## pyrite-type RuS2 [Pa-3], Cl substituting for S, 1 in 16
DFT (r2SCAN) results
largest on-site spin moment: 0.311 μ_B

## Cr5N4Ta3 [P4mm]
hybrid DFT (HSE06) results
remark: doubtful
largest on-site spin moment: 2.929 μ_B

## MgMnO2 [C2/m]
r²SCAN+rVV10 results
largest on-site spin moment: 4.363 μ_B

## HfSe8TiV2, isolated sheet
HISS results
largest on-site spin moment: 1.713 μ_B

## MnNbO6Zn2 [P1]
TM results
largest on-site spin moment: 3.589 μ_B

## Co2Ge3O8 (100) [C2/m], 4.8 Å slab
hybrid DFT (HSE06) results
largest on-site spin moment: 2.537 μ_B

## Zn3NiO4 [Cmmm]
PBEsol+U results
remark: not the ground state
largest on-site spin moment: 1.733 μ_B

## CdF4Ni, (010)-cut slab, t_film ≈ 10 Å, surface ∥ parent {110}_tet, Br replacing the outermost F
HSEsol results
largest on-site spin moment: 1.792 μ_B

## CoFe4NiPd2 [I4/mmm]
HISS results
largest on-site spin moment: 3.319 μ_B

## F6MoNa2 [P-31m]
DFT (r2SCAN) results
largest on-site spin moment: 1.290 μ_B

## C3Mg2 [C2/m], W substitutional on Mg (W_Mg), 1 in every 16 substituted
DFT (r2SCAN) results
remark: doubtful
largest on-site spin moment: 0.939 μ_B

## Ba3IrO6 [C2/m]
DFT (r2SCAN) results
remark: not the ground state
largest on-site spin moment: 1.387 μ_B

## scheelite-type GeO4U (001), 11.0 Å slab
PBEsol+SOC results
largest on-site spin moment: 1.686 μ_B
maximum absolute local orbital moment: 2.258 μ_B

## CrBO4 [I-4]
DFT (r2SCAN) results
largest on-site spin moment: 1.033 μ_B

## GaIn2P3 [Pmn21], neutral Ga on the P site (Ga_P) (next to 4 In), supercell size: 24 atoms
DFT-LDA results
largest on-site spin moment: 0.000 μ_B

## SrCoSeO6 [P312], (11-20) surface, 7.3 Å film
hybrid DFT (HSE06) results
largest on-site spin moment: 2.034 μ_B

## rhombohedral LaGaO3 [R-3c], Mo substituting for Ga, 1 in 8
DFT (r2SCAN) results
remark: doubtful
largest on-site spin moment: 1.776 μ_B

## Bi4Ce3LaNi4 [P-43m]
hybrid DFT (HSE06) results
largest on-site spin moment: 0.990 μ_B

## Cl6MgMnRb (100) [C2], 9.8 Å slab
DFT (r2SCAN) results
largest on-site spin moment: 3.760 μ_B

## CdHg6Te7 [R3m], neutral Hg self-interstitial (Hg_i), supercell size: 42 atoms
vdW-DF2 results
largest on-site spin moment: 0.010 μ_B

## Cl4FeLi (100) [I-4], 8.4 Å slab
DFT-LDA results
largest on-site spin moment: 3.740 μ_B

## FeBi2SnO6 [P21/c], (010) surface, 9.0 Å film
hybrid DFT (HSE06) results
largest on-site spin moment: 3.513 μ_B

## FrRb3Te2 [P-4m2], P substitutional on Te (P_Te), 1 in every 8 substituted
hybrid DFT (HSE06) results
remark: doubtful: differences from other cells or methods may come from unequal k-meshes, smearings or other settings
largest on-site spin moment: 0.323 μ_B

## CuCo2As2O8 [P-1]
hybrid DFT (HSE06) results
largest on-site spin moment: 2.678 μ_B